[r2SCAN+rVV10] hydroxylated (101) face of α-cristobalite SiO2 with 4.9 OH nm⁻² present as single silanols, band of the antisymmetric Si-O stretch of O bonded to two Si (mixed with the rock of CH3 bonded to N; one mode per cell) at the reacting site after the step O-SiMe3* + SiH(NMe2)3 → O-SiH(NMe2)2* + SiMe3(NMe2) (earlier: SiMe3(NMe2) binds at O-H and loses NMe2 as HNMe2), 1.6 nm² cell (remark: the product may have lower forms): mean length of the stretching bonds = 1.622 Å, Cartesian force constant between the bond's two atoms (along the bond) = 25.9 eV/Å², share of the named motion in the band = 61 %
[r2SCAN+rVV10] hydroxylated m-HfO2(-111) surface (OH coverage: 2.3 nm⁻² terminal, 2.3 nm⁻² bridging), band of the O-H stretch of hydrogen-bonded OH bonded to two Hf (one mode per cell) at the reacting site before the step O-H* + AlMe3 → O-AlMe2* + CH4, 1.3 nm² cell: mean length of the stretching bonds = 0.997 Å, Cartesian force constant between the bond's two atoms (along the bond) = 34.0 eV/Å², hydrogen-bond length from H to O = 1.73 Å
[rev-vdW-DF2] (0001) face of beta-Si3N4 carrying 6.0 NH2 sites and 6.0 NH sites per nm², band of the antisymmetric C-H stretch of CH3 bonded to N (the lower in wavenumber of 2 such; 2 modes per cell) at the reacting site before the step N-Hf(NH2)(NEtMe)2* + NH3 → N-Hf(NH2)2(NEtMe)* + HNEtMe (earlier: Hf(NEtMe)4 binds at N-H and loses NEtMe as HNEtMe, then NH3 replaces the grafted group's NEtMe with NH2, releasing HNEtMe), 1.5 nm² cell: mean length of the stretching bonds = 1.112 Å
[rev-vdW-DF2] OH-terminated amorphous InGaZnO4 (6.9 OH nm⁻²), band of the Al-O stretch of O bonded to Al and two Zn (mixed with the skeletal bend at Zn bonded to four O; one mode per cell) at the reacting site before the step O-AlCl2* + H2O → O-AlCl(OH)* + HCl (earlier: AlCl3 monomer binds at O-H and loses Cl as HCl), 1.2 nm² cell (remark: one small patch, and a learned potential made the glass): mean length of the stretching bonds = 1.742 Å
[GGA-PBEsol] Si(110) surface with all other sites capped by H, band of the antisymmetric Ga-Cl stretch of Cl bonded to Ga (one mode per cell) at the reacting site after the step GaCl3(g) → GaCl2* + Cl* (at two bonded surface atoms (bare Si and bare Si)), 1.3 nm² cell (remark: the product may have lower forms): mean length of the stretching bonds = 2.146 Å
[GGA-PBEsol] bare (111)-oriented Ir, band of the antisymmetric C-H stretch of CH3 bonded to N (the 3rd highest in wavenumber of 3 such; 2 modes per cell) at the reacting site after the step Ti(NMe2)4 → Ti(NMe2)3* + NMe2*, 1.0 nm² cell (remark: the product may have lower forms): mean length of the stretching bonds = 1.113 Å
[r2SCAN+rVV10] clean monoclinic WO3(001) surface, band of the W-O stretch of O bonded to Mo and W (mixed with the Mo-O stretch of O bonded to Mo and W; Mo-Cl stretch of Cl bonded to Mo; one mode per cell) at the reacting site after the step MoO2Cl2 → MoO2Cl* + Cl*, 1.1 nm² cell (remark: the product may have lower forms): mean length of the stretching bonds = 1.926 Å, Cartesian force constant between the bond's two atoms (along the bond) = 9.3 eV/Å²
[GGA-PBEsol] saturated AlN(10-10) with one Al–NH2 bond per topmost Al and one N–H bond per topmost N, band of the Al-N stretch of NH2 bonded to Al and Hf (one mode per cell) at the reacting site after the step N-H* + Hf(NMe2)4 → N-Hf(NMe2)3* + HNMe2, 0.9 nm² cell (remark: the product may have lower forms): mean length of the stretching bonds = 1.882 Å
[rev-vdW-DF2] OH-terminated α-Al2O3(0001) with 15.3 bridging OH nm⁻², band of the symmetric C-H stretch of CH3 bonded to Al (2 modes per cell) at the reacting site after the step O-SiMe3* + AlMe3 → O-AlMe2* + SiMe4 (earlier: SiMe3(NMe2) binds at O-H and loses NMe2 as HNMe2), 1.4 nm² cell (remark: the product may have lower forms): mean length of the stretching bonds = 1.107 Å
[GGA-PBEsol] bare (110)-oriented Mo, band of the antisymmetric N-C stretch of CH bonded to two C and N (mixed with the rock of CH3 bonded to C; C-C stretch of CH3 bonded to C; one mode per cell) at the reacting site after the step SiH3(NiPr2) → SiH3* + NiPr2*, 1.1 nm² cell (remark: the product may have lower forms): mean length of the stretching bonds = 1.489 Å
[GGA-PBEsol] bare Ru(0001), band of the symmetric Ru-Mo stretch of Mo bonded to two Cl and four Ru (mixed with the symmetric Mo-Cl stretch of Cl bonded to Mo and Ru; one mode per cell) at the reacting site after the step MoCl3* → MoCl2* + Cl* (earlier: MoCl5 dissociates at its bond to Cl, then the fragment gives Cl to the face), 1.0 nm² cell (remark: other bonds also changed, which the equation doesn't show; the product may have lower forms): mean length of the stretching bonds = 2.321 Å
[GGA-PBEsol] bare GaN(10-10), band of the Ga-Cl stretch of Cl bonded to Ga (one mode per cell) at the reacting site after the step MoO2Cl2 → MoO2Cl* + Cl*, 1.0 nm² cell (remark: the product may have lower forms): mean length of the stretching bonds = 2.153 Å